Ta₂AsP(010) slab (#44), thickness t = 6.8 Å; PBEsol; vacuum work function 4.8 eV
t-hafnium(IV) oxide, point defect N_O, 25% N-doped, under +1% (001) epitaxial strain; PBE; length of lattice vector c 5.269 Å; doped-site bond distance d_avg, averaged over the 2 nearest neighbours 2.150 Å; change in cell volume per atom 1.264 %
cubic thallium monoiodide; B3LYP; calculated largest spacing between adjacent energy levels near the Fermi level 2.916 eV; calculated highest occupied to lowest unoccupied eigenvalue gap 2.916 eV; vs measured: TlI (Cmcm): band gap 2.79 eV
CuPt-type InGaAs₂(112̄0) slab, thickness t = 4.2 Å; PBEsol; surface energy γ 0.5 J/m2
ScInGa₂O₆ (#146); PBEsol; C13 130.2 GPa; C33 276.0 GPa; C44 74.26 GPa
MgSnO₂(010) slab (#11), thickness t = 7.0 Å; AM05 (remark: doubtful: it includes the strain energy of another functional's geometry); surface energy γ 0.8 J/m2
MgZnO₂(110) slab (#123), thickness t = 10.7 Å; PBE; ionization potential 4.6 eV
α-lithium aluminium oxide (#166), +1% in-plane biaxial strain, (0001)-oriented (pseudocubic {111}); B3LYP; calculated largest spacing between adjacent energy levels near the Fermi level 8.523 eV; calculated highest occupied to lowest unoccupied eigenvalue gap 8.523 eV
AlAsS₂Se₂ (#81), point defect Ge_As, 1 of 4 replaced; PBE+D3(BJ); a-axis lattice constant 6.098 Å; length of lattice vector c 8.223 Å; doped-site bond distance d_avg, averaged over the 4 nearest neighbours 2.321 Å; change in cell volume per atom -2.022 %
PtPdTe₄ (#14); PET-OMAD-S (machine-learned potential) (remark: without LO-TO splitting); highest Γ-point phonon frequency 171 1/cm
B3C6PN2 (P1), O substituting for N (site 2 of 2), 1 in 8; PBE; total spin moment ms of the cell 1 μ_B; maximum atom-resolved spin moment 0.307 μ_B
SrInAs (P3m1); BLYP+D3; E_form -1.0 eV atom⁻¹
InGa₃N₄ (#156); PBEsol; a-axis lattice constant 3.263 Å; length of lattice vector c 10.71 Å
Pb₃ICl₅, free-standing 2D crystal; PBEsol (remark: doubtful: the cell and its end members may not have kept one structure); enthalpy of mixing from the two-dimensional end members PbI₂ and PbCl₂ of the same structure type 2.224 meV atom⁻¹
B3Sb2As (Imm2), (100) surface, 5.4 Å film; SCAN; vacuum work function 5.4 eV
GeSi₄C(010) slab (#44), thickness t = 7.3 Å; PBEsol; vacuum work function 4.8 eV
Cd2InVAs4 (I-4), Tl substituting for Cd (site 2 of 2), 1 in 8; HSEsol (remark: doubtful); total spin moment ms of the cell 1.012 μ_B; maximum atom-resolved spin moment 0.525 μ_B
AlSb (aluminium antimonide) (#216), (110)-oriented surface, thickness t = 17.6 Å; PBEsol+D3(BJ) (remark: doubtful: it includes the strain energy of another functional's geometry); surface energy γ 0.8 J/m2
Cr₂VO₄ (#227), point defect v_O⁰, vs. pure elements, 28 atoms/cell; PBEsol; defect formation enthalpy ΔHf 5.1 eV
GaSc₄Al₂N₇ (#107), point defect C_N (site 7 of 7), 14.3% C-doped; LDA (remark: doubtful); total spin moment ms of the cell 0.249 μ_B; maximum atom-resolved spin moment 0.106 μ_B
Ga₈Se₅S₃ (#156); HSE06; calculated largest spacing between adjacent energy levels near the Fermi level 1.970 eV; calculated highest occupied to lowest unoccupied eigenvalue gap 1.970 eV
O1-NiO2 (P-3m1), sheet, 4 layers; r2SCAN; ionization potential 8.6 eV
Ga₄Al₃BN₄As₄ (#156); PET-OMat-S (machine-learned potential); VRH shear modulus G 52.02 GPa; E_VRH 131.9 GPa; C11 154.2 GPa; C12 61.23 GPa; C13 52.77 GPa; C33 217.6 GPa
Tl2WCl6 (Fm-3m), (110) surface, 7.1 Å film; PBE; nearest-neighbor distance averaged over all atoms 2.577 Å; slab thickness between the outermost nuclei 6.659 Å; separation of the closest pair of atoms 2.357 Å